Within PET-OMat-S (machine-learned potential), C2N2Nb3Ti (I4/mmm, No. 139) is found to have a lowest optical phonon frequency at Γ (imaginary shown as negative) of 65.61 cm⁻¹.